DFT results

| crystal | symmetry | system | functional | result |
|---|---|---|---|---|
| B3 AlP | - | Ru_Al | DFT-HSE06 | distance between Ru and its nearest neighbor P in the +1 charge state 2.28 Å; Ru off-site displacement, q = +1 0.05 Å; distance between Ru and its nearest neighbor P in the 0 charge state 2.29 Å; Ru off-site displacement, q = 0 0.08 Å; distance between Ru and its nearest neighbor P in the -1 charge state 2.30 Å; Ru off-site displacement, q = -1 0.03 Å |
| zinc-blende BP | F-43m, #216 | Ru_B | DD-RSH-CAM | distance between Ru and its nearest neighbor P in the +1 charge state 2.16 Å; Ru off-site displacement, q = +1 0.08 Å; distance between Ru and its nearest neighbor P in the 0 charge state 2.16 Å; Ru off-site displacement, q = 0 0.12 Å; distance between Ru and its nearest neighbor P in the -1 charge state 2.12 Å; Ru off-site displacement, q = -1 0.33 Å |
| zinc-blende InP | F-43m, #216 | Ru_In | DFT-HSE06 | distance between Ru and its nearest neighbor P in the 0 charge state 2.30 Å; Ru off-site displacement, q = 0 0.05 Å; distance between Ru and its nearest neighbor P in the -1 charge state 2.28 Å; Ru off-site displacement, q = -1 0.21 Å |